{"compound": "gaseous GeCl2(OH)", "system": "name: dichloro(hydroxo)germanium", "method": "binary-encounter-Bethe (BEB) theory on G0W0 levels//ωB97X-D3(BJ)", "remark": "not checked against measurements", "electron-impact ionization rate constant (Maxwellian EEDF, Te = 2 eV) [m³/s]": 2.2e-16, "electron-impact ionization rate constant (Maxwellian EEDF, Te = 3 eV) [m³/s]": 2.1e-15, "electron-impact ionization rate constant (Maxwellian EEDF, Te = 5 eV) [m³/s]": 1.5e-14, "electron-impact ionization rate constant (Maxwellian EEDF, Te = 10 eV) [m³/s]": 8.1e-14}